Simulation summary

* isolated In atom on defective free-standing ML 1T-HfS2 (one V_S, upper S sublayer), adsorbed from below: r2SCAN+rVV10 (remark: this method missed its lab check) height above the mid-plane of the sheet -3.42 angstrom
* S at the Σ11 (113)[1-10] symmetric tilt grain boundary in fcc Ir, substitutional at Ir site, 2.72 solute atoms/nm²: r2SCAN + Landauer transport (remark: this method missed its lab check on pure metals' clean boundaries; may not be converged) ΔRA relative to the clean boundary 0.15 fΩ m², AR 0.434 fΩ m², average electron reflection coefficient 46.9 %, Landauer conductance per unit area 1.081 ×10¹⁵ S/m²
* model structure 3 for the SiO2-on-Si(001) system, O atom (bonded to 2 Si at 1.63 to 1.65 Å with an angle of 135°; 2.7 Å from the defect's centre; 1.2 Å into the amorphous SiO2 from the interface) at a Si dangling bond (backed by three Si, a centre of the Pb family) with N in place of the Si (charge 0; 1.1 Å into the Si from the interface) in a stack: HSE06 ΔSCF (remark: atoms' shifts narrowly missed their lab check; one small model of the interface) ΔBE (O 1s, same atom, with defect minus without) 0.20 eV
* monoclinic hafnia, Be at the Hf position, 1E20 defects/cm3 of charge -2, Be shifted off its lattice site (interstitial-like, adjacent vacancy), no phonon scattering by carriers, direction-averaged: PBEsol (partly with r2SCAN force constants) + T-matrix and Boltzmann transport (remark: the same calculation in r2SCAN missed its lab check on dopants that give free carriers; the defect's scattering is probably a little low; the host's anharmonic force constants fit less well than usual) lattice contribution to thermal conductivity at 300 K including boundary scattering with Lb = 20 nm 4.43 W/m-K, lattice contribution to thermal conductivity at 300 K including boundary scattering with Lb = 100 nm 6.42 W/m-K, lattice contribution to thermal conductivity at 300 K including boundary scattering with Lb = 1000 nm 8.67 W/m-K
* bare Ru(0001), tetrakis(ethylmethylamido)hafnium adsorbed on a full inhibitor layer of pyridine (bound by pyridine → pyridine*; 2.5 per nm²), less one molecule per cell,, 1.57 nm² cell, gas at 10 Pa: transition-state theory on rev-vdW-DF2//r2SCAN+rVV10 (remark: not checked against measurements; with estimated vibrations) log10 of the equilibrium fractional coverage by the intact molecule at 250 °C, ignoring reactions -6.9
* amorphous InGaZnO4 generated with a cooling rate of 270 K/ps, 18 O atoms (those within 4 Å of the defect) at an O vacancy holding two H (charge 0; as two H on metals; the missing O was bonded to 3 Zn; nearest metals Zn at 1.6 Å, Zn at 2.1 Å, Zn at 2.3 Å, Zn at 3.1 Å and In at 3.7 Å): DFT (r2SCAN) (remark: not checked against measurements; a learned potential made the glass) average initial-state O 1s BE shift vs. the same atoms in the defect-free cell 0.02 eV
* cleavage of hydrogen from surface-bound CH3NH, with CH2NH and H both staying adsorbed, on θ-CuAl2(001) terminated by aluminum: optB88-vdW//rev-vdW-DF2 (remark: not checked against measurements) reaction energy relative to isolated adsorbed species, without coadsorbate interactions -0.05 eV
* substitutional nitrogen impurity (N_O) in an amorphous oxide of In and Ga in the atomic ratio 2:1, charge 0, with N bonded to In at 2.15 Å, In at 2.19 Å, In at 2.20 Å, In at 2.33 Å: DFT (r2SCAN) (remark: a learned potential made the glass) QTAIM charge of that N atom -1.17 e
* cobalt disilicide (Fm-3m, no. 225), fluorite phase, (001)[110] shear deformation with the remaining strain components free to relax: RPBE (remark: not checked against measurements; in r2SCAN an instability sets in before the peak) critical engineering shear strain at the stress peak 35 %
* free pair of neutral fluorine and magnesium atoms, lowest-lying state found, measured from the free-atom dissociation limit: scalar-relativistic MP2 (remark: not checked against measurements) E_int at R = 1.5 Å -3.914 eV
* bare W(110), SiH2I2 adsorbed on a full inhibitor layer of aniline (bound by aniline → C6H6N* + ½ H2; 2.0 per nm²), 1.48 nm² cell, gas at 10 Pa: transition-state theory on rev-vdW-DF2//r2SCAN+rVV10 (remark: not checked against measurements; with estimated vibrations) log10 of the equilibrium fractional coverage by the intact molecule at 400 °C, ignoring reactions 0.0
* amorphous Ga-Zn-O (Ga:Zn = 1:5) containing one interstitial O2 molecule, located by a void, where at net charge 0 it sits as triplet molecular O2, one end forming a 2.40 Å Zn–O bond and the other O free of metal bonds: DD-PBE0 (remark: a learned potential made the glass; not checked against measurements, and a related check on crystals missed; one site in one model) effective U parameter (correlation energy) 0.40 eV
* gaseous As(OH), name: hydroxoarsenic: ωB97M-V//ωB97X-D3(BJ) positive-ion energy change on relaxing from the neutral's geometry -0.16 eV, E(anion, optimized) − E(anion, neutral geometry) -0.11 eV
* oxidative addition reaction RhCl(PF3) + NH3 → RhH(NH2)Cl(PF3) in the gas phase: ωB97M-V//ωB97X-D3(BJ) (remark: this method missed its lab check on activation energies) activation enthalpy at 298 K relative to the separated reactants on the singlet surface 18.6 kJ/mol
* gas-phase dissociation SnCl3(OPh)⁺ → SnCl2(OPh)⁺ (rearranged) + Cl: ωB97M-V//ωB97X-D3(BJ) (remark: not checked against measurements) fragmentation energy at 0 K 2.69 eV
* an N dangling bond (backed by two Si) with added H near the interface of SiO2 on Si3N4 (model 2), 0.9 Å into the amorphous Si3N4 from interface 2: hybrid DFT (HSE06) (remark: one site in one model; shallow levels aren't counted; a lower structure may be missing) stable charge state across the a-Si3N4 band gap 0.00 e
* wurtzite aluminum nitride, Bi at the Al position, direction-averaged value for charge-neutral defects: PBEsol (partly with r2SCAN force constants) + T-matrix and Boltzmann transport (remark: the same calculation in r2SCAN missed its lab check) lattice thermal conductivity κL (300 K, 1e17 defects/cm³) 308 W/m-K, lattice thermal conductivity at 300 K for a defect concentration of 1 × 10¹⁸ cm⁻³ 288 W/m-K, phononic thermal conductivity at 300 K with 1 × 10¹⁹ defects per cubic centimetre 218 W/m-K, phononic thermal conductivity at 300 K with 1 × 10²⁰ defects per cubic centimeter 89.3 W/m-K, phonon thermal conductivity at 300 K and a defect density of 1 × 10²¹ cm⁻³ 20.1 W/m-K
* ligand-exchange pathway from Pt(CH2CHCH2)2 + Al(CH3)3 to Pt(CH2CHCH2)(CH3) + Al(CH2CHCH2)(CH3)2 in the gas phase: PW6B95-D3(BJ)//ωB97X-D3(BJ) (remark: not checked against measurements) activation enthalpy at 298 K relative to the separated reactants on the singlet surface 19.4 kJ/mol
* Ca and Ti co-doped wurtzite AlN (16.7% and 16.7% of cation sites, respectively), unstressed, disorder represented by a single Al32Ca8Ti8N48 quasirandom cell: hybrid DFT (HSE06) (remark: not checked against measurements) cell parameter a 3.250 angstrom, c-axis length 5.099 angstrom
* neutral K atom interacting with a second neutral K atom in vacuum, energies in the center-of-mass system, collision at zero impact parameter, lowest state found: scalar-relativistic Hartree-Fock (remark: not checked against measurements) closest-approach distance at 1000 eV 0.470 angstrom, closest-approach distance at 3000 eV 0.3042 angstrom
* reaction Al(dmap)(CH3)* → Al(CH3)* + dmap* on Al/Ni-terminated NiAl(110), dmap: 1-dimethylamino-2-propoxide: harmonic transition-state theory on RPBE//rev-vdW-DF2 (remark: no saddle was found on the path) log10 of the forward rate constant in s⁻¹ at 200 °C 3.8, log10 of the forward rate constant in s⁻¹ at 300 °C 5.7, log10 of the forward rate constant in s⁻¹ at 400 °C 7.0, log10(k_rev/s⁻¹) at 300 °C, per site at unit coverages 11.9
* jacutingaite (HgPt2Se3), r2SCAN lattice parameters and atomic positions: PBEsol + Boltzmann transport with a constant relaxation time (remark: the same calculation in r2SCAN missed its lab check on Hall coefficients for a constant mean free path) ordinary Hall coefficient R0 at 295 K in a weak field parallel to a (negative for electron-like carriers) -92.1 ×10⁻¹⁰ m³/C, ordinary weak-field Hall coefficient at 295 K with the field along the c axis (negative for electron-like carriers) -69.6 ×10⁻¹⁰ m³/C, ordinary ⟨RH⟩ (295 K, B → 0, orientation average) -84.6 ×10⁻¹⁰ m³/C
* amorphous In-Ga oxide (In:Ga = 3:1), O atom (bonded to 3 In and 1 Ga; 2.74 Å from the defect) at an O vacancy holding one H (charge -1; as H on metal; the missing O was bonded to 3 In and 1 Ga; nearest metals In at 2.0 Å, Ga at 2.1 Å, In at 2.5 Å, In at 3.3 Å and In at 3.6 Å): DFT (r2SCAN) (remark: not checked against measurements; a learned potential made the glass; it may ionize in a larger cell; metals trap two of the electrons, and in HSE06 such forms are almost never as stable as charge +1; includes a lasting rearrangement of the glass; without the cell's charged background, about 0.2 eV higher per unit of positive charge; with the core hole its sign may differ) O 1s binding energy shift in the initial-state approximation, relative to the O mean in the pristine film 0.34 eV, ΔEB(O 1s, initial state) with respect to the same site in the defect-free cell -0.49 eV
* platinum dialuminide (Fm-3m, no. 225), V_Pt–H complex, H coordinated by 2 Al: DFT (r2SCAN) shortest hydrogen-aluminum distance 1.78 angstrom, off-center displacement of H from the vacancy at the nearest ideal Pt site 1.11 angstrom
* the gas-phase dissociative ionization e⁻ + Se(OMe)2 → Se(OMe)⁺ + OCH3 + 2 e⁻: CCSD(T)//ωB97X-D3(BJ) (remark: not checked against measurements) reaction threshold energy from thermochemistry at 0 K 11.25 eV
* rhombohedral LaAlO3 (R-3c), interstitial H: r2SCAN with HSE06 band edges (remark: a lower state may be missing; a charge may not be stable; a further charge may be stable) highest stable defect charge state 1 e, lowest stable charge state -1 e
* ScAl7N8 (Cm, no. 8), Ni at the Al position, ordered alloy, Wyckoff position 2a, coordinated by 4 N at an average distance of 1.91 Å: DFT (r2SCAN) dNN(Ni–N) at q = -1 2.00 angstrom, Ni displacement from the ideal lattice site, charge state -1 0.08 angstrom, dNN(Ni–N) at q = -2 2.07 angstrom, Ni displacement from the ideal lattice site, charge state -2 0.16 angstrom, dNN(Ni–N) at q = -3 1.96 angstrom, Ni displacement from the ideal lattice site, charge state -3 0.58 angstrom
* amorphous In-Ga-Zn-O (In:Ga:Zn = 2:1:2), Zn atom (bonded to 4 O; 4.00 Å from the defect) at an O vacancy holding one H (charge +1; as H on metal; the missing O was bonded to 1 In, 1 Ga and 1 Zn; nearest metals Ga at 1.8 Å, Zn at 1.9 Å, In at 2.2 Å, In at 3.5 Å and Ga at 3.5 Å): DFT (r2SCAN) (remark: such values missed their lab check; a learned potential made the glass) electric quadrupole interaction constant C_Q(⁶⁷Zn) 30.0 MHz, quadrupolar asymmetry 0.04
* gas-phase dissociative ionization e⁻ + MgH(OEt) → MgH + OEt⁺ (rearranged) + 2 e⁻: B2GP-PLYP-D3(BJ)//ωB97X-D3(BJ) (remark: not checked against measurements) reaction threshold energy from thermochemistry at 0 K 10.46 eV
* cobalt interstitial in amorphous InGaZnO4, midgap Fermi level: r2SCAN+rVV10 on r2SCAN geometries (remark: not checked against measurements; a learned potential made the glass) ground-state charge state 2 e
* an isolated pair of neutral Y and In atoms, lowest electronic state found, relative to the separate atoms: scalar-relativistic r2SCAN (remark: not checked against measurements) E_int at R = 2.2 Å 1.455 eV, E_int at R = 2.4 Å -0.225 eV, E_int at R = 2.6 Å -1.091 eV
* otherwise H-covered Si(001)-2×1, with one C atom just under the site, reaction Si2H6(g) → SiH3* + SiH3* (dissociative adsorption) at the two atoms of one dimer (bare Si and bare Si), 2.36 nm² cell: r2SCAN+rVV10 (remark: not checked against measurements) E_ads before reaction (negative = bound) -0.47 eV, reaction energy relative to the separated reactants -2.68 eV